When Ca<sub>5</sub>YSe<sub>6</sub> (calcium yttrium selenide) in C2/m, no. 12 is calculated with r2SCAN+rVV10, the real relative permittivity (n² − k²) at 633 nm is 3.7 and the absorptive part ε<sub>2</sub> of the complex permittivity for 633 nm light is 0.30.

We ran r²SCAN on RhBiSb (rhodium bismuth antimonide) in P2<sub>1</sub>/c, no. 14 and found that its real relative permittivity (n² − k²) at 633 nm is 9.7 and its absorptive part ε<sub>2</sub> of the complex permittivity for 633 nm light is 25.